First-principles data

DFT (PBEsol) predicts that Sn2GeSi (space group P-4m2) (-1.5% biaxial strain in the (001) plane, other dimensions held) has a mean nearest-neighbour (NN) spacing of 2.587 Å, a minimum distance from Si to its nearest neighbors of 2.580 Å and a longest Si–neighbour distance in the first coordination sphere of 2.580 Å.
r2SCAN+rVV10 predicts that In2NiF4 (space group I4/mmm) (remark: not the ground state; doubtful: it includes the strain energy of another functional's geometry) has a formation enthalpy of -1.94 eV per atom.
PBE+D3(BJ) predicts that BiSbSeTe2 (space group Cm) (uniaxial [100] strain of -1.6%) has a volume per atom of 30.6 Å³/atom.
PBE+U predicts that Sr4ScMn2O9 (space group Fmm2) has a volume per atom of 13.9 Å³/atom.